Computed values

rev-vdW-DF2 gives the band of the antisymmetric N-H stretch of weakly hydrogen-bonded NH2 bonded to Hf and Si (one mode per cell) at the reacting site after the step N-H* + HfCl4 → N-HfCl3* + HCl on amorphous Si$_{3}$N$_{4}$ slab bearing 4.3 NH$_{2}$ and 4.3 NH per square nanometer of surface (cell area 1.2 nm²) (remark: such values missed their lab check in r2SCAN+rVV10; one small patch, and a learned potential made the glass; the product may have lower forms) a harmonic normal-mode frequency of 3427 cm⁻¹.
r²SCAN gives B on Ga's site next to Li on Ga's site in wurtzite GaN (P63mc) (net spin 1 μB at charge -1 and 0 μB at charge -2) (remark: from an extrapolated curve; such values missed their lab check) a ΔE$_{rel}$ at q = -1, initial geometry q = -2 of 0.44 eV and an electron–phonon coupling strength (Huang–Rhys factor) in charge state -1, from the geometry of charge state -2 of 9.0.
HSE06 (relaxed in HSE06) gives an O vacancy in amorphous In2O3 (in cells of 150 atoms) (remark: a learned potential made the glass; probably too shallow; leaves out levels buried in the valence band; some of its traps are shallow in r2SCAN, and may ionise in a larger cell) a standard deviation among sites of the filled Kohn-Sham defect level, charge state 0 of 0.28 eV.
r2SCAN + Kubo-Greenwood on PBEsol geometries gives randomly placed Al vacancies in Ni5Al3 (Cmmm) (6.2 per 100 lattice sites, or 17% of the Al sites, begun with parallel moments, atoms at rest, averaged over directions) (remark: this functional tends to overestimate metals' moments) a spin-up residual resistivity (spin parallel to the initial moments) of 140 micro-ohm cm and a spin-down residual resistivity (spin antiparallel to the initial moments) of 180 micro-ohm cm.
HSE predicts that Ta on Sn's site next to a vacancy of Sn in rutile SnO2 (P42/mnm) (charge -2, spin 1/2, about C1 symmetry, nucleus: O with 2 Sn at 2.07 to 2.10 Å, with the most spin) has an isotropic hyperfine interaction with the oxygen-17 nucleus of -50.0 MHz, an A$_{dip}$(¹⁷O) (A∥ = A$_{iso}$ + 2A_dip) of -134 MHz, an e²qQ/h for ¹⁷O of -14.3 MHz, a η$_{EFG}$ of 0.69, an integrated spin magnetization in the atom's Voronoi volume of 0.915 electrons and a s-orbital spin population in the atom's PAW sphere of 0.013 electrons.
LAK on r2SCAN geometries predicts that an In atom (bonded to 5 O at 2.07 to 2.15 Å) in a-InGaZnO (In:Ga:Zn = 3:2:1) (quenched structure 3, no defects) (remark: such values missed their lab check, which had only other elements; a learned potential made the glass) has a QCC C_Q for In-115 of 192 MHz.
r2SCAN with HSE06 band edges gives N on O's site in cubic La2O3 (Ia-3) (remark: such peaks were too low in GaN; this method missed its lab check on levels) a free-to-bound emission peak (radiative electron capture, initial q = 0) of 1.82 eV.
HSE06 ΔSCF on r2SCAN+rVV10 geometries predicts that a surface Al atom (bonded to 4 O, and to N of the adsorbate; 1.7 Å below the adsorbate-free surface's top heavy atom) beside intact adsorbed SiH2(NEt2)2 on a-Al$_{2}$O$_{3}$ with OH coverage of 7.2 nm⁻² (adsorbed at a surface density of 0.45 × 10¹⁴ per cm²) (remark: its lab check passed, but had no case like this; one small patch, and a learned potential made the glass; the surface is metastable, as it has a lower form; its calibration, in a metal, may not carry over) has an Al 2p3/2 binding energy (referenced to the vacuum level of the adsorbate-free surface, calibrated to one measured line) of 79.76 eV.